{"formula": "Y₄HfN₅(110) surface", "sg": "I4/m, No. 87", "case": "21.3 Å slab", "xc": "PBEsol", "work function [eV]": 1.5}
{"formula": "MgAuZn₂(100) surface", "sg": "I4/mmm, No. 139", "case": "6.0 Å slab", "xc": "r2SCAN", "work function [eV]": 4.2}
{"formula": "YbFe₂Ge₂(100) surface", "sg": "I4/mmm, No. 139", "case": "5.8 Å slab", "xc": "r2SCAN", "work function [eV]": 4.0}
{"formula": "LaRuSi₂(010) surface", "sg": "P2₁/m, No. 11", "case": "10.2 Å slab", "xc": "HISS+SOC", "work function [eV]": 3.7}
{"formula": "rutile CrO₂(100) surface", "sg": "P4₂/mnm, No. 136", "case": "8.8 Å slab", "xc": "r2SCAN", "work function [eV]": 6.6}
{"formula": "YSn₃", "case": "(111)-oriented film, with a thickness of about 11 Å", "xc": "rev-vdW-DF2", "work function [eV]": 4.1}
{"formula": "Ag₄Cu(100) surface", "sg": "C2/m, No. 12", "case": "9.4 Å slab", "xc": "LDA", "remark": "doubtful: the k-mesh, or the interpolation on it, may be too coarse", "work function [eV]": 4.6}
{"formula": "BaYPt₂(110) surface", "sg": "P4/mmm, No. 123", "case": "10.1 Å slab", "xc": "MS-PBEl", "work function [eV]": 2.4}
{"formula": "Mn₂Ge", "case": "(101̄0)-oriented film, about 14 Å thick, with iron in place of the outermost manganese", "xc": "HSEsol", "remark": "doubtful", "work function [eV]": 4.6}
{"formula": "IrSF", "case": "Ni incorporated on the Ir sublattice in a sheet, 1/12 substitution", "xc": "PBEsol", "remark": "doubtful", "work function [eV]": 4.9}
{"formula": "MoCo3Al2", "sg": "P4/mmm", "case": "(110) surface, 7.7 Å film", "xc": "HSE06", "work function [eV]": 4.6}
{"formula": "RuNi₂Cu₂(112̄0) surface", "sg": "R3̄m, No. 166", "case": "6.4 Å slab", "xc": "WC", "work function [eV]": 4.4}